Simulation summary

Compound & Space group & Case & Theory & Remark & Result \\
\hline
niobium disulfide & - & 2D sheet, +2% in-plane uniaxial strain perpendicular to the shortest lattice vector & DFT-r2SCAN & - & density of states within about 0.2 eV of the Fermi level 0.636 states/eV per atom; energy relative to the unstrained cell 3.031 meV/atom; uniaxial stress, positive in tension 1.646 N/m \\
N4 Ta1 Zr4 & #87 & - & WC & doubtful: it includes the strain energy of another functional's geometry & formation energy -1.69 eV per atom \\